First-principles data

DFT (PBEsol) gives a (10-10) film of CrIr5 (about 12 Å thick ({11-20} on the underlying hexagonal axes), with Rh for the outermost Ir) a density of states within about 0.2 eV of the Fermi energy of 1.191 states/eV per atom.
DFT (r2SCAN) gives nitrogen on the oxygen site (next to 1 Hf and 2 Zr) in HfZr2TiO8 [C2/m] (1 in 24) an a of 9.573 angstrom, a b-axis lattice constant of 6.365 angstrom, a c lattice constant of 4.817 angstrom, an average distance from the dopant site to its 3 nearest neighbors of 2.123 angstrom and a volume change per atom of 0.595 %.
r2SCAN+rVV10 gives CrCo3Te4Br4 [P1] (remark: doubtful: the gap is so narrow that the bands may be inverted) an orientationally averaged effective hole mass (harmonic average) of 1.525 m_e.
AM05 predicts that Bi2O2Se [I4/mmm] has a calculated largest eigenvalue gap in the neighborhood of the Fermi level of 0.386 eV and a calculated ε(lowest unoccupied) − ε(highest occupied) of 0.386 eV.
rVV10 predicts that the (10-10) MgSc2Hf surface [R-3m] (5.5 Å film) has a calculated band gap of 0.00 eV.
HSEsol gives ordered MoAs0.5P0.5 [Pmc2_1] a density of states within about 0.4 eV of the Fermi energy of 0.383 states/eV per atom and a ΔH_mix relative to MoAs (Pnma) and MoP (Pnma) of 23.46 meV per atom.
SOGGA gives a neutral tin-on-selenium antisite (next to 1 Ca and 5 Sn) in CaSn3Se4 [Cmmm] (32-atom cell, from the pure elements) a formation energy of 2.14 eV.
DFT (r2SCAN) gives the (110) surface of MgRuNiAl [F-43m] (16.8 Å film) a mean nearest-neighbour distance of 2.538 angstrom, a film thickness (nucleus to nucleus) of 15.36 angstrom and a shortest nearest-neighbor distance of 2.462 angstrom.
r2SCAN+rVV10 predicts that a neutral missing indium atom (next to 6 Pt) in La2Pt3NiIn2 [P3m1] (32-atom cell) has a density of states within about 0.4 eV of the Fermi energy of 0.491 states/eV per atom.
HISS predicts that the (1 1 0) Ti5WCo4 surface [P4/mmm] (6.4 Å film) has a density of states within about 0.2 eV of the Fermi energy of 0.459 states/eV per atom.
PBEsol+D3(BJ) gives the (1 0 0) ordered BaS0.2Se0.8 surface [Immm] (9.2 Å film) an ionization potential (IP) of 3.99 eV.
DFT (r2SCAN) gives a neutral arsenic interstitial in In2AlAs3 [P2_1] (48-atom cell) a maximum host-atom displacement Δr_max of 0.997 angstrom.
r2SCAN+D3(BJ) gives tin on the antimony site (site 2 of 3) in BiSb3Se4Te2 [P1] (1 in 9) an a of 4.124 angstrom, a b-axis lattice constant of 7.175 angstrom, a c lattice constant of 10.21 angstrom, an average distance from the dopant site to its 3 nearest neighbors of 2.793 angstrom and a volume change per atom of -0.815 %.
r2SCAN+D3(BJ)-ATM predicts that the (0 1 0) GaAl2As2Sb surface [Imm2] (12.4 Å film) has a surface energy γ of 0.98 J/m2.
PET-OMAD-S (machine-learned potential) predicts that TiSnS4 [P2_1/c] (remark: without LO-TO splitting) has a top zone-centre optical mode of 344 cm-1.
SOGGA gives InAu2Sb [Pm] a density of states within about 0.4 eV of the Fermi energy of 0.406 states/eV per atom.